DFT results

At the PBEsol ΔSCF on r2SCAN+rVV10 geometries level, a surface Zr atom (bonded to 6 O, and to O of the adsorbate; 1.6 Å below the adsorbate-free surface's top heavy atom) beside reacted MeSO3H (split into CH3O3S (on Zr) and H (on O)) on hydroxylated monoclinic ZrO2(-111) surface (4.5 bridging OH/nm²) (coverage 0.75 per nm²) (remark: its lab check passed, but had no case like this; other products may be lower; less sure for a transition metal in a compound) shows a Zr 3d5/2 core-level shift with respect to the substrate line of -0.21 eV.